Simulation summary

ωB97X-D3(BJ) gives an intermediate species in the vapor-phase ligand exchange of Ga(C2H5)2(CH3) with Al(CH3)3 producing Ga(C2H5)(CH3)2 and Al(C2H5)(CH3)2 (singlet, with both the old and the new bonds) a Ga–C distance (bond broken in the reaction) of 2.18 Å, a MBO(Ga–C) for the bond broken during the reaction of 0.51, an Al–C distance (bond broken in the reaction) of 2.12 Å, a MBO(Al–C) for the bond broken during the reaction of 0.61, a d(Ga–C) for the bond formed by the reaction of 2.19 Å and a Mayer bond order of the Ga–C bond formed in the reaction of 0.54.

ωB97X-D3(BJ) predicts that the transition state of the gas-phase abstraction Co(EtCp)2 + CH3 → Co(cyclo[C(CHCH3)CHCHCHCH])(EtCp) + CH4 (triplet path) has an absolute frequency of the imaginary mode of 1511 cm^-1, a net charge of the first reactant fragment from Hirshfeld population analysis of 0.02 e and a summed atomic spin populations Σρ_spin of the reactant 1 fragment of 1.43.

B3LYP-D4/C-PCM gives TS3 (Si–N bond cleavage, Si nitride model cluster SiF3-NHSiH3, aqueous HF2⁻ etchant) (1 further explicit water, etchant at 1 mol/L, associative path; at this point: Si-N breaks) a length of the Si–N bond to the leaving group of 3.301 Å and an imaginary-mode frequency νi (magnitude) of 68 cm^-1.

PBEsol ΔSCF on r2SCAN+rVV10 geometries predicts that a C atom (bonded to N and 3 C) of intact adsorbed tBuNH2 on hydroxylated m-HfO2(-111) slab with 2.3 singly coordinated and 2.3 bridge-bonded OH groups per nm² of surface (coverage 0.76 per nm²) (remark: not checked against measurements) has a core-level C 1s binding-energy shift (relative to C bonded to N and 3 C in gaseous tBuNH2) of -0.27 eV.

LAK on r2SCAN geometries predicts that hexagonal wurtzite-phase CdSe, space group P6₃mc (No. 186), with I on 6.25% of the Se sites (1.1×10^21 cm^-3) (periodic array of neutral dopants, at the undoped r2SCAN+rVV10 lattice, no spin-orbit coupling) (remark: not checked against measurements) has a Fermi-surface band velocity as a fraction of the undoped band's, corrected for folding by the dopant superlattice of 0.99, a Bloch spectral weight of the unfolded band at the Fermi level EF of 95 %, an I character of the band at the Fermi surface of 2.5 % and a projected weight of the undoped band on the atom to be replaced, at the Fermi surface of 3.3 %.

HISS predicts that the nitrogen interstitial (N_i) in ZrHfO4 (space group Pc) (net spin 0 μB at charge +3 and 1 μB at charge +2, in a metastable form at charge +2) (remark: the carrier changes its orbital on the way; one vibration describes it poorly; such barriers missed their lab check, and real ones can be far lower) has a Marcus barrier for electron capture in charge state +3 of 0.11 eV.

ωB97M-V/C-PCM//B3LYP-D4 gives the aqueous cleavage of the Si-O bond of Si-OH at a corner of the cage Si4O6, whose other corners bear H (a cluster model of SiO2) by acid hydrolysis with H3O⁺ (3 further explicit waters, etchant at 1 mol/L, associative path) (remark: this method missed its lab check; the change with temperature is unreliable; probably too high, as the hydronium must stay beside the bond) a lg(k/s⁻¹) per bond from Eyring theory at 80 °C and c(etchant) = 1 mol/L of -1.2 and a lg(k/s⁻¹) per bond from Eyring theory at 160 °C and c(etchant) = 1 mol/L of -0.5.

HISS gives a C vacancy near the interface of nitrided SiO2 on the polar faces of 4H-SiC (3.2 Å into the 4H-SiC from interface 2, the C face, (000-1), of 4H-SiC against nitrided SiO2, at a site bonded to 4 Si) (remark: one site in one model; includes a wider rearrangement of the stack; the carrier is trapped on other atoms nearby; involves a charge that breaks a bond of the interface's own; the same calculation in HSE06 missed its lab check) an ε(+1/0) − E_VBM, 4H-SiC of 1.67 eV and an ε(0/-1) − E_VBM, 4H-SiC of 2.82 eV.

rev-vdW-DF2 gives the reaction CH* → C* + H* on Al-terminated γ-TiAl(110) precovered with 15.3 Al per nm² (1.37 nm² cell) (remark: not checked against measurements) a reaction energy at infinite separation of the adsorbed species of -0.26 eV.

r2SCAN molecular dynamics gives one impact of a neutral 50 eV Ar atom on pristine Si0.5Ge0.5(100) in the p(2×2) asymmetric-dimer configuration (incident at 55° from the normal, on a line that passes 1.65 Å from Ge at the top and 1.99 Å from Ge 1.5 Å below the top, slab at 0 K, depths below the host's highest atom, negative above it) (remark: one trajectory, not a mean) an E_kin,slab(t = 0.8 fs) of 0.00 eV, an E_kin,slab(t = 5 fs) of 0.00 eV, an E_kin,slab(t = 9.2 fs) of 0.00 eV, an E_kin,slab(t = 13.4 fs) of 0.02 eV, an E_kin,slab(t = 17.8 fs) of 0.17 eV and an E_kin,slab(t = 22.2 fs) of 0.84 eV.

HSE gives w-Zn0.67Mg0.33O with 8.33% S on the anion sublattice (stress-free, one quasi-random Zn32Mg16O44S4 cell) (remark: this method missed its lab check) a calculated Eg (counting any defect levels) of 3.09 eV.

r²SCAN predicts that zinc-site chromium (Cr_Zn) in zinc-blende ZnS (net spin 4 μB at charge 0 and 5 μB at charge -1) has a mass-weighted displacement ΔQ between charge states 0 and -1 of 2.24 amu^½ Å and a largest single-atom relaxation between charge states 0 and -1 of 0.09 Å.

r2SCAN+rVV10//rev-vdW-DF2 predicts that AlH2 on Al/Ru-terminated RuAl(110) (remark: the same calculation in rev-vdW-DF2 missed its lab check; the slab's lower magnetic state isn't used) has an E_f relative to Al(s) and H2(g) of -2.01 eV.

DD-RSH-CAM gives the carbon interstitial (C_i) in Al3InP4 (space group P-43m) (an ordered alloy) (remark: a lower state may be missing; this method missed its lab check on levels) a ZPL for capture of a valence-band hole (initial charge state 0) of 1.47 eV, a lattice reorganization energy λ (h⁺ capture, initial q = 0) of 0.19 eV, a ⟨ħω⟩ (h⁺ capture, initial q = 0) of 48 meV, a Huang–Rhys factor S (lower bound, hole capture, q = 0) of 3.9, a classical nonradiative hole-trapping barrier (defect charge 0 before capture) of 2.23 eV and a peak photon energy emitted if hole capture by the 0 charge state is radiative of 1.29 eV.

r2SCAN+rVV10 predicts that ZnO:Cd (8.33 cat%), layered hexagonal structure with the layers fixed flat (clamped to the wurtzite phase's (0001) plane at 0% biaxial strain, one quasi-random Zn44Cd4O48 cell) has an effective coordination number of Zn of 3.2, an average first-shell bond length of Zn of 1.893 Å, an effective coordination number of Cd of 4.0, an average first-shell bond length of Cd of 2.136 Å, an effective coordination number of O of 3.2 and an average first-shell bond length of O of 1.903 Å.

r2SCAN+rVV10 gives a short-circuited MIM structure (insulator: wurtzite Al0.86B0.14N(0001), electrodes: MoSi2(110)) (8 cation planes thick, ordered alloy with zigzag chains of the rarer cation, tetragonal MoSi2 strained to fit the film, abrupt single-domain model, planes counted from the interface that the polarization points away from) (remark: not checked against measurements; an electrode reconstructed) a layer-resolved density of states at EF for cation layer 7 of 0.0030 per eV per cation and a layer-resolved density of states at EF for cation layer 8 of 0.017 per eV per cation.

r2SCAN on HSE06 geometries predicts that Hf on Si's site next to Mg on Si's site in alpha-quartz SiO2 (space group P3221) (charge -1, spin 1/2, about C1 symmetry, nucleus: Si with 4 O at 1.61 to 1.65 Å, 4.15 Å from the atom with the most spin) (remark: HSE06, which gave the structure, may spread the hole too far) has an integrated spin magnetization in the atom's Voronoi volume of 0.000 electrons.

HSE06 on r2SCAN+rVV10 geometries gives a free-standing (100)-cut slab of CaF₂-type CeO2 (Fm-3m) containing 6 cation planes (with 1 HF taken up on each face per 29 Å² cell) (remark: not checked against measurements) a surface energy per unit area (mean of both faces, relative to the crystal and free HF at 0 K) of 0.43 J m⁻², a ΔE vs. bulk cubic (Fm-3m) fluorite plus isolated HF at 0 K of 131.8 meV per cation and an average adsorption energy E_ads per HF molecule, referenced to the clean slab (negative if favourable) of -2.026 eV.

r²SCAN gives Cd migration by the vacancy mechanism in V2N (space group P-31m) (on V's site, paired with a vacancy of V) (remark: not checked against measurements) a vacancy–solute binding energy, positive for attraction of 0.63 eV.

r2SCAN on r2SCAN+rVV10 geometries predicts that the reaction Ge-Se + H2O → Ge-OH + H-Se of one molecule with one Ge-Se bond in a-GeSe2 (lowest found in a search over such bonds) (remark: the same calculation in r2SCAN+rVV10 missed its lab check on reaction energies; a learned potential made the glass) has a product-state energy with the free molecule plus empty glass as the zero of energy (negative = more stable) of -0.10 eV.

harmonic transition-state theory on RPBE//rev-vdW-DF2 predicts that the SiH4* → SiH3* + H* step on Si-terminated t-WSi2(112) at a CH3 precoverage of 4.8 nm⁻² (1.24 nm² cell) (remark: the saddle is mainly another motion than the bond's breaking) has a lg(k_rev/s⁻¹) at 300 °C, site-normalised, unit coverages of 4.0 and a log10 of the reactive sticking probability at 300 °C, assuming no blocking by the layer of -16.8.

r2SCAN+rVV10 predicts that the band of the bend of CH bonded to two C (the 3rd highest in wavenumber of 8 such; 2 modes per cell) at the reacting site after the step aniline → NHPh* + H* (aniline dissociates at a bond to H) on bare Cu(111) surface (0.9 nm² cell) (remark: not checked against measurements; the product may have lower forms) has an infrared band strength per cell for out-of-plane polarisation of 0.9 km/mol.

HSE gives O_i near the o-Hf0.5Zr0.5O2(100)/a-SiO2 interface (0.8 Å into the amorphous SiO2 from interface 2, bonded to 1 O + 1 Si at charge +2, bonded to 1 Hf + 2 Si at charge -2) (remark: one site in one model; a metastable level; not converged with the cell's size; this method missed its lab check) a trap energy above the o-Hf0.5Zr0.5O2 valence band maximum, -1/-2 transition of 2.24 eV, a trap depth ε(-1/-2) below the o-Hf0.5Zr0.5O2 CBM of 3.33 eV, an ε(-1/-2) − E_VBM, a-SiO2 of 2.71 eV and a (-1/-2) charge transition level below the CBM of amorphous SiO2 of 4.76 eV.

GGA-PBEsol predicts that Ce-doped BaZrO3 perovskite (1 Ce replacing Zr per 8 f.u.) (stress-free, space group R-3, pseudocubic axes a ≤ b ≤ c) (remark: the same calculation in PBEsol on the r2SCAN+rVV10 structure missed its lab check) has an electronic contribution to the permittivity along a of 5.02, an electronic dielectric constant ε∞ along b of 5.02 and an optical dielectric constant along the c axis of 5.02.